DFT results

With PET-OMat-S (machine-learned potential), we obtain for YPt2Sn2 [I4/mmm] a heat of formation of -0.6 eV per atom. With TPSS, we obtain for Fe6ZnSi [P2/m] (remark: doubtful: it includes the strain energy of another functional's geometry) a heat of formation of 0.0 eV per atom.